DFT results

formula, system, functional, remark, result
a 5-layer stack of BN in Ab Bc Cb Ba Ab stacking, "sites lettered from the bottom, anions in capitals", optB86b-vdW, not checked against measurements, mean electrostatic potential at the atomic positions in layer 2 referenced to that in layer 1 (bottom layer counted first) 161.3 mV; mean electrostatic potential at the atomic positions in layer 3 referenced to that in layer 2 (bottom layer counted first) 8.0 mV; mean electrostatic potential at the atomic positions in layer 4 referenced to that in layer 3 (bottom layer counted first) 139.6 mV; mean electrostatic potential at the atomic positions in layer 5 referenced to that in layer 4 (bottom layer counted first) -19.2 mV
5-layer stack of WS2 in AbA BcB CaC AcA CbC stacking, "atomic planes listed from the bottom, A/B/C for anions and a/b/c for cations", r2SCAN+rVV10, not checked against measurements, mean electrostatic potential at the atomic positions in layer 2 referenced to that in layer 1 (bottom layer counted first) -46.6 mV; electron transfer into layer 2 from the underlying layer 1 1.64 ×10¹² cm⁻²; mean electrostatic potential at the atomic positions in layer 3 referenced to that in layer 2 (bottom layer counted first) -55.0 mV; electron transfer into layer 3 from the underlying layer 2 1.70 ×10¹² cm⁻²; mean electrostatic potential at the atomic positions in layer 4 referenced to that in layer 3 (bottom layer counted first) -0.7 mV; electron transfer into layer 4 from the underlying layer 3 -0.05 ×10¹² cm⁻²
5-layer stack of MoS2 in AbA BcB CaC AcA BaB stacking, "atomic planes listed from the bottom, A/B/C for anions and a/b/c for cations", HSE06 on r2SCAN+rVV10 geometries, not checked against measurements, mean electrostatic potential at the atomic positions in layer 2 referenced to that in layer 1 (bottom layer counted first) -43.4 mV; mean electrostatic potential at the atomic positions in layer 3 referenced to that in layer 2 (bottom layer counted first) -51.8 mV; mean electrostatic potential at the atomic positions in layer 4 referenced to that in layer 3 (bottom layer counted first) -0.2 mV; mean electrostatic potential at the atomic positions in layer 5 referenced to that in layer 4 (bottom layer counted first) 43.6 mV